MoCl5 adsorbed on a full inhibitor layer of butylphosphonic acid (bound by BuPO3H2 → PC4H10O3* + ½ H2; 5.7 per nm²), less one molecule per cell, on bare Ru(0001) (1.57 nm² cell) was studied in transition-state theory on r2SCAN+rVV10 (remark: not checked against measurements; each molecule is taken to wait as the bound ion; the adsorbed precursor is ionized, so this holds only at about one per cell; the reference layer relaxed to a lower form; with estimated vibrations), where its Arrhenius activation energy of molecular desorption at 400 °C equals 1.91 eV, its log10 of the pre-exponential factor for molecular desorption in s⁻¹ at 400 °C equals 16.8, its log10(k_des/s⁻¹) for molecular desorption at 250 °C equals -1.5, its log10(k_des/s⁻¹) for molecular desorption at 400 °C equals 2.6 and its log10(k_des/s⁻¹) for molecular desorption at 550 °C equals 5.2. Within transition-state theory on r2SCAN+rVV10, trimethylaluminium adsorbed on methylated a-SiO2 slab modeling SiOCH, bearing 2.8 Si-CH3 groups and 1.4 OH groups per nm² (1.45 nm² cell) (remark: not checked against measurements; one patch of a glass that a learned potential made; the slab may have a lower form) is found to have an Arrhenius activation energy of molecular desorption at 250 °C of 0.90 eV, a log10 of the pre-exponential factor for molecular desorption in s⁻¹ at 250 °C of 17.9, a log10(k_des/s⁻¹) for molecular desorption at 150 °C of 7.1, a log10(k_des/s⁻¹) for molecular desorption at 250 °C of 9.2, a log10(k_des/s⁻¹) for molecular desorption at 350 °C of 10.6 and a log10(k_des/s⁻¹) for molecular desorption at 450 °C of 11.6. Within transition-state theory on r2SCAN+rVV10, tricarbonyl(trimethylenemethane)ruthenium adsorbed on a full inhibitor layer of thiophene (bound by thiophene → C4H3S* + ½ H2; 3.9 per nm²), less one molecule per cell, on bare TiN(100) (1.78 nm² cell) (remark: not checked against measurements; with estimated vibrations) is found to have an Arrhenius activation energy of molecular desorption at 250 °C of 1.22 eV, a log10 of the pre-exponential factor for molecular desorption in s⁻¹ at 250 °C of 17.5, a log10(k_des/s⁻¹) for molecular desorption at 150 °C of 2.9, a log10(k_des/s⁻¹) for molecular desorption at 250 °C of 5.7 and a log10(k_des/s⁻¹) for molecular desorption at 350 °C of 7.6. Within transition-state theory on optB88-vdW//r2SCAN+rVV10, tetrakis(dimethylamido)hafnium adsorbed on a full inhibitor layer of acetylacetone (enol) (bound by Hacac → C5H7O2* + ½ H2; 2.7 per nm²), less one molecule per cell, on bare W(110) (1.48 nm² cell) (remark: not checked against measurements; with estimated vibrations) is found to have an Arrhenius activation energy of molecular desorption at 250 °C of 0.88 eV, a log10(k_des/s⁻¹) for molecular desorption at 150 °C of 8.6, a log10(k_des/s⁻¹) for molecular desorption at 250 °C of 10.6 and a log10(k_des/s⁻¹) for molecular desorption at 350 °C of 12.0. Within transition-state theory on r2SCAN+rVV10, MoO2Cl2 adsorbed on a full inhibitor layer of methanethiol (bound by MeSH → CH3S* + ½ H2; 7.8 per nm²), less one molecule per cell, on Mo(110) (clean surface) (1.54 nm² cell) (remark: not checked against measurements; the inhibitors move aside, over an unknown barrier; with estimated vibrations) is found to have an Arrhenius activation energy of molecular desorption at 400 °C of 2.52 eV, a log10 of the pre-exponential factor for molecular desorption in s⁻¹ at 400 °C of 18.2, a log10(k_des/s⁻¹) for molecular desorption at 250 °C of -6.1, a log10(k_des/s⁻¹) for molecular desorption at 400 °C of -0.7 and a log10(k_des/s⁻¹) for molecular desorption at 550 °C of 2.7. MoCl5 adsorbed on a full inhibitor layer of butylphosphonic acid (bound by BuPO3H2 → PC4H10O3* + ½ H2; 5.4 per nm²) on Cu(111) (clean surface) (1.48 nm² cell) was studied in transition-state theory on optB88-vdW//r2SCAN+rVV10 (remark: not checked against measurements; the adsorbed precursor is ionized, so this holds only at about one per cell; with estimated vibrations), where its Arrhenius activation energy of molecular desorption at 400 °C equals 0.83 eV, its log10(k_des/s⁻¹) for molecular desorption at 250 °C equals 8.9, its log10(k_des/s⁻¹) for molecular desorption at 400 °C equals 10.7 and its log10(k_des/s⁻¹) for molecular desorption at 550 °C equals 11.8. Bis(cyclopentadienyl)dimethylhafnium adsorbed on amorphous TiO2 with 4.1 OH per nm² (1.46 nm² cell) was studied in transition-state theory on r2SCAN+rVV10 (remark: not checked against measurements; one patch of a glass that a learned potential made), where its Arrhenius activation energy of molecular desorption at 250 °C equals 0.98 eV, its log10 of the pre-exponential factor for molecular desorption in s⁻¹ at 250 °C equals 18.1, its log10(k_des/s⁻¹) for molecular desorption at 150 °C equals 6.4, its log10(k_des/s⁻¹) for molecular desorption at 250 °C equals 8.7, its log10(k_des/s⁻¹) for molecular desorption at 350 °C equals 10.2 and its log10(k_des/s⁻¹) for molecular desorption at 450 °C equals 11.2. Within transition-state theory on HSE06-D3(BJ)//r2SCAN+rVV10, bis(cyclopentadienyl)dimethylhafnium adsorbed on a full inhibitor layer of acetylacetone (enol) (bound by Hacac + NH2* → C5H7O2* + NH3; 3.4 per nm²) on amorphous Si3N4 film surface with NH2 and NH site densities of 4.3 and 4.3 nm⁻², respectively (1.16 nm² cell) (remark: not checked against measurements; one patch of a glass that a learned potential made; the slab has a lower form; with estimated vibrations) is found to have an Arrhenius activation energy of molecular desorption at 250 °C of 0.65 eV, a log10(k_des/s⁻¹) for molecular desorption at 150 °C of 10.0, a log10(k_des/s⁻¹) for molecular desorption at 250 °C of 11.5 and a log10(k_des/s⁻¹) for molecular desorption at 350 °C of 12.5. Bis(cyclopentadienyl)dimethylhafnium adsorbed on a full inhibitor layer of acetic acid (bound by AcOH + OH* → C2H3O2* + H2O; 6.7 per nm²), less one molecule per cell, on a-HfO2 (6.7 OH/nm²) (1.19 nm² cell) was studied in transition-state theory on optB88-vdW//r2SCAN+rVV10 (remark: not checked against measurements; one patch of a glass that a learned potential made; with estimated vibrations), where its Arrhenius activation energy of molecular desorption at 250 °C equals 0.81 eV, its log10(k_des/s⁻¹) for molecular desorption at 150 °C equals 8.1, its log10(k_des/s⁻¹) for molecular desorption at 250 °C equals 10.0 and its log10(k_des/s⁻¹) for molecular desorption at 350 °C equals 11.2. Bis(ethylcyclopentadienyl)ruthenium adsorbed on a full inhibitor layer of butylphosphonic acid (bound by BuPO3H2 + H* → PC4H10O3* + H2; 5.1 per nm²), less one molecule per cell, on H-terminated Si(100)-(2×1), one H per surface dimer atom (1.18 nm² cell) was studied in transition-state theory on HSE06-D3(BJ)//r2SCAN+rVV10 (remark: not checked against measurements; with estimated vibrations), where its Arrhenius activation energy of molecular desorption at 250 °C equals 0.64 eV, its log10(k_des/s⁻¹) for molecular desorption at 150 °C equals 10.7, its log10(k_des/s⁻¹) for molecular desorption at 250 °C equals 12.1 and its log10(k_des/s⁻¹) for molecular desorption at 350 °C equals 13.1. (tert-butyl)(dimethylamino)dimethylsilane adsorbed on a-Al2O3 (7.2 OH/nm²) (1.11 nm² cell) was studied in transition-state theory on rev-vdW-DF2//r2SCAN+rVV10 (remark: not checked against measurements; one patch of a glass that a learned potential made; the slab has a lower form), where its Arrhenius activation energy of molecular desorption at 250 °C equals 0.89 eV, its log10(k_des/s⁻¹) for molecular desorption at 150 °C equals 8.5, its log10(k_des/s⁻¹) for molecular desorption at 250 °C equals 10.5, its log10(k_des/s⁻¹) for molecular desorption at 350 °C equals 11.9 and its log10(k_des/s⁻¹) for molecular desorption at 450 °C equals 12.8. Tris(acetylacetonato)ruthenium adsorbed on amorphous Ta2O5 with 4.7 OH per nm² (1.27 nm² cell) was studied in transition-state theory on r2SCAN+rVV10 (remark: not checked against measurements; crowded by its periodic images; one patch of a glass that a learned potential made; the slab has a lower form), where its Arrhenius activation energy of molecular desorption at 250 °C equals 1.83 eV, its log10 of the pre-exponential factor for molecular desorption in s⁻¹ at 250 °C equals 21.7, its log10(k_des/s⁻¹) for molecular desorption at 150 °C equals -0.1, its log10(k_des/s⁻¹) for molecular desorption at 250 °C equals 4.1, its log10(k_des/s⁻¹) for molecular desorption at 350 °C equals 6.9 and its log10(k_des/s⁻¹) for molecular desorption at 450 °C equals 8.9.